Calculated properties

[HSE] monoclinic ZrO2 [P21/c], F on O's site next to Y on Zr's site, charge +1, spin 1/2, on the O site with 3 Zr at a mean 2.09 Å, about C1 symmetry, nucleus: Zr with 7 O at 2.06 to 2.27 Å, 4.3 Å from the atom with the most spin (remark: the isotropic part is numerically unsure by about 3 MHz; the isotropic part lacks core polarization): zirconium-91 principal hyperfine coupling (smallest in magnitude) = -1.01 MHz, zirconium-91 principal hyperfine coupling (intermediate in magnitude) = -1.08 MHz, ⁹¹Zr principal hyperfine coupling constant of largest magnitude = -2.40 MHz